DFT results

Compound; Case; Theory; Remark; Result
the reaction PO* → O* + P* on Co/Si-terminated CoSi(100); -; harmonic transition-state theory on optB88-vdW//rev-vdW-DF2; the same calculation in rev-vdW-DF2 missed its lab check on barriers; "log10 kf(200 °C) in s⁻¹ 10.6; log10 kf(300 °C) in s⁻¹ 11.0; log10 kf(400 °C) in s⁻¹ 11.3; lg(k_rev/s⁻¹) at 300 °C, site-normalised, unit coverages 8.5"
reaction MoBr4* + Si* → MoBr3* + SiBr* on Mo/Si-terminated tetragonal MoSi2(110); -; harmonic transition-state theory on r2SCAN+rVV10//rev-vdW-DF2; the same calculation in rev-vdW-DF2 missed its lab check on barriers; "log10 of the forward rate constant in s⁻¹ at 200 °C, per site at unit coverages 1.4; log10 of the forward rate constant in s⁻¹ at 300 °C, per site at unit coverages 3.5; log10 of the forward rate constant in s⁻¹ at 400 °C, per site at unit coverages 5.0; lg(k_rev/s⁻¹) at 300 °C, site-normalised, unit coverages 11.9"
Si2H6* → SiH3SiH2* + H* on Mo(110) already carrying 2.9 × 10¹⁴ (CH3)3CN/cm²; slab area 1.75 × 10⁻¹⁴ cm² per cell; harmonic transition-state theory on rev-vdW-DF2; "this method missed its lab check on clean surfaces' barriers; it may split as it lands; the saddle is mainly another motion than the bond's breaking"; "log10 kf(200 °C) in s⁻¹ 8.7; log10 kf(300 °C) in s⁻¹ 9.2; log10 kf(400 °C) in s⁻¹ 9.6"
the reaction WO2Cl2* + Si* → WO2Cl* + SiCl* on Si-terminated tetragonal WSi2(112); -; harmonic transition-state theory on RPBE//rev-vdW-DF2; the surface itself rearranges; "log10 of the forward rate constant in s⁻¹ at 200 °C, per site at unit coverages 5.4; log10 of the forward rate constant in s⁻¹ at 300 °C, per site at unit coverages 6.7; log10 of the forward rate constant in s⁻¹ at 400 °C, per site at unit coverages 7.6; lg(k_rev/s⁻¹) at 300 °C, site-normalised, unit coverages 2.5"
reaction Ru(cyclo[C(CH2CH3)CCHCHCH])(EtCp)* → Ru(EtCp)* + cyclo[C(CH2CH3)CCHCHCH]* on Ru(10-15); -; harmonic transition-state theory on r2SCAN+rVV10//rev-vdW-DF2; "the same calculation in rev-vdW-DF2 missed its lab check on barriers; the barrier may be too low, as DFT didn't follow the whole path"; "log10 kf(200 °C) in s⁻¹ 1.2; log10 kf(300 °C) in s⁻¹ 3.1; log10 kf(400 °C) in s⁻¹ 4.5; lg(k_rev/s⁻¹) at 300 °C, site-normalised, unit coverages -1.3"
the reaction AlClI3* → AlClI2* + I* on Al/Ni-terminated NiAl(110); -; harmonic transition-state theory on optB88-vdW//rev-vdW-DF2; "the same calculation in rev-vdW-DF2 missed its lab check on barriers; an adsorbate has partly split; the saddle has no imaginary mode on a rigid slab"; "log10 kf(200 °C) in s⁻¹ 12.4; log10 kf(300 °C) in s⁻¹ 12.4; log10 kf(400 °C) in s⁻¹ 12.3"
dissociation step *COH → *OH + *C on the (0001) facet of Ti5Si3 terminated by both Si and Ti; -; harmonic transition-state theory on RPBE//rev-vdW-DF2; "the program warned about an electronic state; its magnetic state may differ from rev-vdW-DF2's"; "log10 kf(200 °C) in s⁻¹ 8.4; log10 kf(300 °C) in s⁻¹ 9.2; log10 kf(400 °C) in s⁻¹ 9.8; lg(k_rev/s⁻¹) at 300 °C, site-normalised, unit coverages -8.2"
cleavage of hydrogen from surface-bound CNH, with CN and H both staying adsorbed, on Mo5Si3(110) terminated by silicon; -; harmonic transition-state theory on r2SCAN+rVV10//rev-vdW-DF2; the same calculation in rev-vdW-DF2 missed its lab check on barriers; "log10 kf(200 °C) in s⁻¹ 6.4; log10 kf(300 °C) in s⁻¹ 7.5; log10 kf(400 °C) in s⁻¹ 8.4; lg(k_rev/s⁻¹) at 300 °C, site-normalised, unit coverages 2.7"
O-transfer step from adsorbed HCHO to the Ni(111) surface, HCHO* → CH2* + O*; -; harmonic transition-state theory on r2SCAN+rVV10//rev-vdW-DF2; the same calculation in rev-vdW-DF2 missed its lab check on barriers; "log10 kf(200 °C) in s⁻¹ 5.3; log10 kf(300 °C) in s⁻¹ 6.6; log10 kf(400 °C) in s⁻¹ 7.6; lg(k_rev/s⁻¹) at 300 °C, site-normalised, unit coverages 1.2; log10 of the reaction probability per gas-surface collision at 300 °C -0.1"
the reaction CH2C(CH)O* → CH2CO* + CH* on Ir(111); -; harmonic transition-state theory on r2SCAN+rVV10//rev-vdW-DF2; the same calculation in rev-vdW-DF2 missed its lab check on barriers; "log10 kf(200 °C) in s⁻¹ 8.9; log10 kf(300 °C) in s⁻¹ 9.6; log10 kf(400 °C) in s⁻¹ 10.1; lg(k_rev/s⁻¹) at 300 °C, site-normalised, unit coverages 1.3"
reaction Rh(Cp)* + H* → Rh* + CpH* on Rh(111); -; harmonic transition-state theory on optB88-vdW//rev-vdW-DF2; "the same calculation in rev-vdW-DF2 missed its lab check on barriers; the path may rise further; a lower path, on which other bonds change too, may exist; only an estimate, as no saddle converged"; "log10 of the forward rate constant in s⁻¹ at 200 °C, per site at unit coverages -3.7; log10 of the forward rate constant in s⁻¹ at 300 °C, per site at unit coverages -0.7; log10 of the forward rate constant in s⁻¹ at 400 °C, per site at unit coverages 1.4; lg(k_rev/s⁻¹) at 300 °C, site-normalised, unit coverages 7.1"
cleavage of hydrogen from surface-bound CNH, with CN and H both staying adsorbed, on TaSi2(10-12) terminated by silicon; -; harmonic transition-state theory on RPBE//rev-vdW-DF2; "the surface itself rearranges; the barrier may be far too high, as the path may not begin at the reactant's lowest pose"; "log10 kf(200 °C) in s⁻¹ 2.1; log10 kf(300 °C) in s⁻¹ 4.2; log10 kf(400 °C) in s⁻¹ 5.7; lg(k_rev/s⁻¹) at 300 °C, site-normalised, unit coverages 5.2"
the reaction cyclo[CCHCHCHCHCH]* → cyclo[CCCHCHCHCH]* + H* on Al-terminated Al3Ti(110); -; harmonic transition-state theory on rev-vdW-DF2; this method missed its lab check on barriers; "log10 kf(200 °C) in s⁻¹ 5.6; log10 kf(300 °C) in s⁻¹ 6.8; log10 kf(400 °C) in s⁻¹ 7.7; lg(k_rev/s⁻¹) at 300 °C, site-normalised, unit coverages 8.3"
O-assisted acetylacetonate decomposition (acac* + O* → CH3C(O)CHC(CH2)O* + OH*) on Co(0001); acac: acetylacetonate; harmonic transition-state theory on rev-vdW-DF2; "this method missed its lab check on barriers; the barrier may be too low, as DFT didn't follow the whole path"; "log10 of the forward rate constant in s⁻¹ at 200 °C, per site at unit coverages 3.0; log10 of the forward rate constant in s⁻¹ at 300 °C, per site at unit coverages 4.8; log10 of the forward rate constant in s⁻¹ at 400 °C, per site at unit coverages 6.1; lg(k_rev/s⁻¹) at 300 °C, site-normalised, unit coverages 6.0"
surface step SiH2I(ads) → SiHI(ads) + H(ads) on CsCl-structured RuSi(110) with mixed Ru/Si termination; -; harmonic transition-state theory on r2SCAN+rVV10//rev-vdW-DF2; the same calculation in rev-vdW-DF2 missed its lab check on barriers; "log10 kf(200 °C) in s⁻¹ 4.5; log10 kf(300 °C) in s⁻¹ 5.9; log10 kf(400 °C) in s⁻¹ 6.9; lg(k_rev/s⁻¹) at 300 °C, site-normalised, unit coverages 7.8"
amidinate ligand loss Al(Me-amd)(C2H5)2* → Al(C2H5)2* + Me-amd* on mixed Al/Rh-terminated RhAl(110); Me-amd: N,N'-dimethylacetamidinate; harmonic transition-state theory on RPBE//rev-vdW-DF2; "only an estimate, as no saddle converged; the reactant is unbound in this method, so this means little"; "log10 kf(200 °C) in s⁻¹ 11.8; log10 kf(300 °C) in s⁻¹ 12.0; log10 kf(400 °C) in s⁻¹ 12.1"
BH2OC(CH3)(CHC(CH3)(O))* → BH2* + acac* on Cu(111); acac: acetylacetonate; harmonic transition-state theory on RPBE//rev-vdW-DF2; the reactant is unbound in this method, so this means little; "log10 kf(200 °C) in s⁻¹ 2.6; log10 kf(300 °C) in s⁻¹ 4.4; log10 kf(400 °C) in s⁻¹ 5.7"
cleavage of hydrogen from surface-bound CH2CHCH, with CHCHCH and H both staying adsorbed, on NiSi2(111) terminated by silicon; -; harmonic transition-state theory on rev-vdW-DF2; this method missed its lab check on barriers; "log10 kf(200 °C) in s⁻¹ 1.8; log10 kf(300 °C) in s⁻¹ 3.7; log10 kf(400 °C) in s⁻¹ 5.1; lg(k_rev/s⁻¹) at 300 °C, site-normalised, unit coverages 5.9"
reaction Ti(N(CH3)2)2* + H* → Ti(N(CH3)2)* + HN(CH3)2* on N/Ti-terminated TiN(100); -; harmonic transition-state theory on optB88-vdW//rev-vdW-DF2; "the same calculation in rev-vdW-DF2 missed its lab check on barriers; the saddle is only one stage's, and another may be higher; DFT didn't follow the whole path"; "log10 of the forward rate constant in s⁻¹ at 200 °C, per site at unit coverages -6.5; log10 of the forward rate constant in s⁻¹ at 300 °C, per site at unit coverages -3.0; log10 of the forward rate constant in s⁻¹ at 400 °C, per site at unit coverages -0.5; lg(k_rev/s⁻¹) at 300 °C, site-normalised, unit coverages 8.4"
the reaction CCCCC* → CCC* + C2* on Al/Co-terminated CoAl(110); -; harmonic transition-state theory on optB88-vdW//rev-vdW-DF2; the same calculation in rev-vdW-DF2 missed its lab check on barriers; "log10 kf(200 °C) in s⁻¹ -1.9; log10 kf(300 °C) in s⁻¹ 0.7; log10 kf(400 °C) in s⁻¹ 2.6"
dissociation of adsorbed CH2CNCH into adsorbed CHCNCH and H on the Al/Ir-terminated IrAl(110) surface; -; harmonic transition-state theory on r2SCAN+rVV10//rev-vdW-DF2; the same calculation in rev-vdW-DF2 missed its lab check on barriers; "log10 kf(200 °C) in s⁻¹ 9.6; log10 kf(300 °C) in s⁻¹ 10.2; log10 kf(400 °C) in s⁻¹ 10.6; lg(k_rev/s⁻¹) at 300 °C, site-normalised, unit coverages 7.2"
Al(C2H5)3* → Al(C2H5)2* + C2H5* on Al/Sc-terminated Al3Sc(111) with 10.3 Sc/nm² preadsorbed; slab area 1.16 × 10⁻¹⁴ cm² per cell; harmonic transition-state theory on r2SCAN+rVV10//rev-vdW-DF2; "the same calculation in rev-vdW-DF2 missed its lab check on clean surfaces' barriers; the surface itself rearranges; the saddle has no imaginary mode on a rigid slab; the program warned about an electronic state; may be too fast, as any rise to the separated fragments isn't counted"; "log10 kf(200 °C) in s⁻¹ 6.9; log10 kf(300 °C) in s⁻¹ 8.1; log10 kf(400 °C) in s⁻¹ 9.0"
transformation of surface-bound MoO2(NH)Br into surface-bound MoO2(HBr)N on the Mo/N-terminated (001) facet of β-phase Mo2N; -; harmonic transition-state theory on optB88-vdW//rev-vdW-DF2; "the same calculation in rev-vdW-DF2 missed its lab check on barriers; the program warned about an electronic state; a reactant or product has no intact minimum"; "log10 kf(200 °C) in s⁻¹ -10.8; log10 kf(300 °C) in s⁻¹ -6.5; log10 kf(400 °C) in s⁻¹ -3.5"
the reaction HN(CH3)2* → N(CH3)2* + H* on Si-terminated MnP-type RhSi(011) (axes b < a < c); -; harmonic transition-state theory on optB88-vdW//rev-vdW-DF2; the same calculation in rev-vdW-DF2 missed its lab check on barriers; "log10 kf(200 °C) in s⁻¹ 5.7; log10 kf(300 °C) in s⁻¹ 7.0; log10 kf(400 °C) in s⁻¹ 7.9; lg(k_rev/s⁻¹) at 300 °C, site-normalised, unit coverages 6.1; log10 of the reaction probability per gas-surface collision at 300 °C 0.0"